We ran DFT (r2SCAN) on Rh6Cu5Sb (Cmmm) and found that its states at the Fermi level per eV per atom of its element (Rh 4d) is 1.53, its states at the Fermi level per eV per atom of its element (Cu 3d) is 0.51, its states at the Fermi level per eV per atom of its element (Sb 5s) is 0.037 and its states at the Fermi level per eV per atom of its element (Sb 5p) is 0.14.